- AlY2Si2 [Immm], -0.75% equibiaxial strain in (001): DFT (PBE) D(E) averaged from about 0.2 eV below to about 0.2 eV above E_F 0.459 states/eV per atom